DFT results

As measured, unstrained TiC (Fm-3m) has a resistivity of 52 μΩ cm. As measured, unstrained TiC (cubic (A1), Fm-3m) has a resistivity of 68 μΩ cm. When rock-salt titanium carbide (space group #225) (+0.8% biaxial strain in the (001) plane) is calculated with DFT (PBEsol), the resistivity from phonons at 300 K (in the basal plane) is 13.33 μΩ cm, the resistivity from phonons at 300 K (along c) is 12.87 μΩ cm, the electron-phonon coupling constant λ is 0.204 and the electrons' mean free path at 300 K is 20.98 nm.

We ran CHGNet 0.3.0 (machine-learned potential) on titanium monosulfide (TiS) (space group #129) (on the lattice of ZrS) and found that its elastic constant C11 is 83.22 GPa, its elastic constant C12 is 40.83 GPa, its elastic constant C13 is 26.00 GPa, its elastic constant C33 is 5.51 GPa and its elastic constant C44 is 18.74 GPa.